{"formula": "4H-SiC", "sg": "P63mc", "case": "interstitial F, 4H polytype, charge -1, atom: C with 4 Si at 1.84 to 1.94 Å and 1 F at 2.29 Å, 2.3 Å from the defect", "xc": "PBEsol ΔSCF on r²SCAN geometries", "remark": "such values missed their lab check", "C 1s binding energy shift with respect to the corresponding site in the pristine bulk [eV]": -0.78, "C 1s binding energy minus its site-averaged value in the defect-free lattice [eV]": -0.75}
{"formula": "bare CoSi2(111), ending in a Si-Co-Si trilayer", "case": "C atom (bonded to 2 H, N and C; one of 4 alike) of intact adsorbed SiH2(NEt2)2, coverage 0.91 per nm²", "xc": "PBEsol ΔSCF on r²SCAN+rVV10 geometries", "remark": "not checked against measurements; partly dissociated, with a bond stretched by over 18%; at best metastable, as a reacted form is lower", "core-level C 1s binding-energy shift (relative to C bonded to 2 H, N and C in gaseous SiH2(NEt2)2, after adding the adsorbate-free surface's work function) [eV]": -0.58}
{"formula": "adsorbate-free W(110)", "case": "C atom (in C8H10O2Ru; bonded to 3 C and Ru; one of 2 alike) of the adsorbed product of the step Ru(dmbd)(CO)3 → Ru(dmbd)(CO)2* + CO* (dmbd = 2,3-dimethylbutadiene), adsorption density 0.88 nm⁻²", "xc": "PBEsol ΔSCF on r²SCAN+rVV10 geometries", "remark": "not checked against measurements; the product may have lower forms; a charge-transfer final state, so the main line may lie higher", "core-level C 1s binding-energy shift (relative to C bonded to 3 C and Ru in gaseous Ru(dmbd)(CO)3, after adding the adsorbate-free surface's work function) [eV]": -1.72}
{"formula": "hydroxylated monoclinic HfO2(-111), with 2.3 terminal OH and 2.3 bridging OH per nm²", "case": "C atom (bonded to 2 H and 2 C; one of 2 alike) of intact adsorbed trimethyl(pyrrolidino)silane, coverage 0.76 per nm²", "xc": "HSE06 ΔSCF on r²SCAN+rVV10 geometries", "remark": "not checked against measurements", "core-level C 1s binding-energy shift (relative to C bonded to 2 H and 2 C in gaseous SiMe3(NC4H8)) [eV]": -0.37}
{"formula": "Ru(0001), with a quarter layer of O in hcp hollows (2×2)", "case": "C atom (bonded to 2 H, C and Al; one of 3 alike) of intact adsorbed AlEt3, coverage 0.99 per nm²", "xc": "RPBE ΔSCF on r²SCAN+rVV10 geometries", "remark": "not checked against measurements", "core-level C 1s binding-energy shift (relative to C bonded to 2 H, C and Al in gaseous AlEt3, after adding the adsorbate-free surface's work function) [eV]": -1.38}
{"formula": "am-Al₂O₃ with a surface OH concentration of 7.2 per nm²", "case": "C atom (bonded to 2 H and 2 C; C-C 1.52 to 1.53 Å) of intact adsorbed butanal, adsorption density 0.90 nm⁻²", "xc": "PBEsol ΔSCF on r²SCAN+rVV10 geometries", "remark": "not checked against measurements; one small patch, and a learned potential made the glass; the surface is metastable, as it has a lower form", "core-level C 1s binding-energy shift (relative to C bonded to 2 H and 2 C in gaseous butanal, 1.52 and 1.52 Å from its heavy neighbours) [eV]": 0.15}
{"formula": "am-SiO₂ with a surface OH concentration of 4.1 per nm²", "case": "C atom (in a molecule with no bond to the surface; bonded to 2 H, N and C) of intact adsorbed (3-aminopropyl)triethoxysilane, adsorption density 0.69 nm⁻²", "xc": "HSE06 ΔSCF on r²SCAN+rVV10 geometries", "remark": "not checked against measurements; one small patch, and a learned potential made the glass; the surface is metastable, as it has a lower form", "core-level C 1s binding-energy shift (relative to C bonded to 2 H, N and C in gaseous APTES) [eV]": 0.45}
{"formula": "Mo(110)-(2×1) with 0.5 ML of O in threefold hollow sites", "case": "C atom (in C9H17HfN2; bonded to H, 2 C and Hf; one of 5 alike) of reacted HfCp(NMe2)3 (split into C9H17HfN2 (on Mo and O) and C2H6N (on Mo)), adsorption density 0.89 nm⁻²", "xc": "RPBE ΔSCF on r²SCAN+rVV10 geometries", "remark": "not checked against measurements; other products may be lower", "core-level C 1s binding-energy shift (relative to C bonded to H, 2 C and Hf in gaseous HfCp(NMe2)3, after adding the adsorbate-free surface's work function) [eV]": -0.17}
{"formula": "adsorbate-free Ir(111)", "case": "C atom (in C5H5Ru; bonded to H, 2 C and Ru; one of 5 alike) of the adsorbed product of the step RuCp2 → Ru(C5H5)* + C5H5*, adsorption density 0.98 nm⁻²", "xc": "PBEsol ΔSCF on r²SCAN+rVV10 geometries", "remark": "not checked against measurements; the product may have lower forms", "vacuum-referenced C 1s binding-energy shift (work function of the adsorbate-free surface added) vs. C bonded to H, 2 C and Ru in gas-phase bis(cyclopentadienyl)ruthenium [eV]": 0.02}
{"formula": "bare β-Si3N4(0001)", "case": "C atom (bonded to 3 H and In; one of 2 alike) of intact adsorbed InMe3, coverage 0.67 per nm²", "xc": "PBEsol ΔSCF on r²SCAN+rVV10 geometries", "remark": "not checked against measurements; the surface is metastable, as it has a lower form; partly dissociated, with a bond stretched by over 18%; at best metastable, as a reacted form is lower", "ΔBE(C 1s) vs. C bonded to 3 H and In in InMe3(g) [eV]": 0.05}
{"formula": "pristine p(2×2)-reconstructed Si(100) with buckled dimers", "case": "C atom (in C2H5S; bonded to 3 H and C) of reacted EtSH (split into C2H5S (on Si) and H (on Si)), adsorption density 0.85 nm⁻²", "xc": "HSE06 ΔSCF on r²SCAN+rVV10 geometries", "remark": "not checked against measurements; other products may be lower", "C 1s core-level shift vs. C bonded to 3 H and C in gaseous EtSH [eV]": -0.86}
{"formula": "am-InGaZnO₄ with a surface OH concentration of 6.9 per nm²", "case": "C atom (in C2H5; bonded to 2 H and C, and to Ga of the surface) of reacted AlEt3 (split into C4H10Al (on O) and C2H5 (on Ga)), adsorption density 0.86 nm⁻²", "xc": "r²SCAN ΔSCF on r²SCAN+rVV10 geometries", "remark": "not checked against measurements; one small patch, and a learned potential made the glass; the surface is metastable, as it has a lower form; other products may be lower", "core-level shift (CLS) of C 1s relative to carbon bonded to 2 H, one C and one Al in the free AlEt3 molecule [eV]": -0.51, "initial-state part of the C 1s shift (relative to C bonded to 2 H, C and Al in gaseous AlEt3) [eV]": 0.90, "final-state (screening) part of the C 1s shift (relative to C bonded to 2 H, C and Al in gaseous AlEt3) [eV]": -1.41}
{"formula": "nitrided SiO2 on the polar faces of 4H-SiC", "case": "C atom (bonded to 4 Si at 1.87 to 1.91 Å; 4.9 Å from the defect's centre; 3.8 Å into the 4H-SiC from the interface at the Si face (0001) of 4H-SiC) at interstitial H (charge -1; 7.1 Å into the 4H-SiC from the interface at the C face (000-1) of 4H-SiC) in a stack", "xc": "r²SCAN ΔSCF on HSE06 geometries", "remark": "atoms' shifts narrowly missed their lab check; one small model of the interface", "C 1s XPS peak shift toward higher binding energy relative to the mean line inside defect-free 4H-SiC [eV]": -0.29}